A Br dopant on a S site in In2S2Te (space group I41md) (substituted fraction x = 1/12) was studied in SevenNet-l3i5+D3(BJ) (machine-learned potential), where its energy of substitution equals -0.07 eV.

A neutral La vacancy defect in RhRuLaAs2 (space group I-4m2) (25 atoms per supercell, pure elements as reference) was studied in r²SCAN+D3(BJ), where its formation enthalpy equals 3.70 eV.

A Hg dopant on a Sc site in Sc2SrO4 (space group Fd-3m) (substituted fraction x = 1/8) was studied in DFT (r2SCAN), where its energy of substitution equals 9.78 eV.

Within DFT (PBEsol), BiRhS (space group P213) is found to have a median ħω of optical transitions of 1.886 eV.

Within DFT (r2SCAN), Zn substituting for Si in YCuSi (space group P63/mmc) (1 in 8) is found to have a mean density of states in a window of roughly ±0.4 eV centred on EF of 0.462 states/eV per atom.

SnCu2Cl6 (space group R-3) was studied in r²SCAN+rVV10, where its calculated Eg^dir equals 0.895 eV.

ZrAg2Sr2Se2S3 (space group C2/m) was studied in DFT (PBEsol), where its formation energy from the elements equals -1.31 eV per atom.

Within EV93, an atomically thin sheet of MoTaS2Se2 (space group P2/m) (layer number N = 1) is found to have a mean density of states in a window of roughly ±0.2 eV centred on EF of 0.499 states/eV per atom.

Sn substituting for Zr (site 4 of 4) in Zr4VCN4 (space group Cm) (1 in 12) was studied in DFT (r2SCAN), where its energy of substitution equals 6.57 eV.

ordered PbTe0.1S0.1Se0.8 (space group P-1) was studied in PET-OMAD-S (machine-learned potential), where its bulk elastic modulus equals 47 GPa.

Within mTASK, a (010)-oriented surface of Bi2NbCaO8 (space group Cmmm) (film 10.7 angstroms in thickness) is found to have a mean density of states in a window of roughly ±0.2 eV centred on EF of 0.142 states/eV per atom.

A (10-10)-oriented surface of Mo2FeKO8 (space group P-3m1) (film 14.8 angstroms in thickness) was studied in LDA+U (remark: doubtful: it includes the strain energy of another functional's geometry), where its surface energy per unit area equals 2.07 J/m2.

Within DFT (PBEsol), a Si dopant on a P site in In4NPAs2 (space group Pmm2) (substituted fraction x = 1/4) is found to have a calculated energy of the lowest unoccupied state relative to the highest occupied state of 0.000 eV.

Al2CuAu7 (space group I4/mmm) was studied in PET-OMAD-S (machine-learned potential) (remark: doubtful: it relaxed to a cell whose proportions differ from the given one's by over 8%), where its formation energy from the elements equals -0.17 eV per atom.

Within DFT (r2SCAN), a Pb dopant on a Ga site (site 2 of 3) in Ga8NiMg2 (space group Cmmm) (substituted fraction x = 1/24) is found to have a mean density of states in a window of roughly ±0.4 eV centred on EF of 0.349 states/eV per atom.

A neutral Zr vacancy defect (next to 3 Hf, 12 Zn and 1 Zr) in ordered Hf0.25Zr0.75Zn2 (space group P3m1) (36 atoms/cell) was studied in DFT (r2SCAN), where its mean outward NN displacement Δr around the defect equals -0.023 Å and its max. displacement of host atoms equals 0.261 Å.

A (100)-oriented surface of MoNbN (space group P4/nmm) (film 12.3 angstroms in thickness) was studied in DFT (PBEsol), where its surface energy per unit area equals 3.29 J/m2.

A neutral Cu vacancy defect (site 1 of 4) in InCu3Ag (space group P-1) (30 atoms per supercell, pure elements as reference) was studied in SG4 (remark: doubtful: it includes the strain energy of another functional's geometry), where its formation enthalpy equals 0.89 eV.

Within DFT (PBEsol), a (010)-oriented surface of R-Nb2O5 (film 3.8 angstroms in thickness) is found to have a calculated Eg^dir of 2.831 eV. Experimentally, bulk Nb2O5 (orthorhombic, Pbam) has a band gap of 3.5 eV.

Within r²SCAN+D3(BJ), a neutral Ag vacancy (site 3 of 3) in Ag5Cu4 (space group P-3m1) (36-atom cell, Cu-rich) is found to have a formation enthalpy of 1.05 eV.

Within r²SCAN+D3(BJ), AlAgSiTe4 (space group I-4) is found to have a calculated band gap of 1.54 eV.

The (100) surface of La3B2N4 (space group Immm) (7.2 Å film) was studied in hybrid DFT (HSE06), where its electron work function equals 2.85 eV.

A neutral S vacancy (next to 1 Hf and 2 Sn) in a sheet of HfSn2S3Se3 (27-atom cell) was studied in rVV10 (remark: doubtful), where its electron work function equals 5.19 eV.

Within r²SCAN+SOC, Hf2Ag7Au (space group Amm2) is found to have a mean density of states in a window of roughly ±0.4 eV centred on EF of 0.511 states/eV per atom.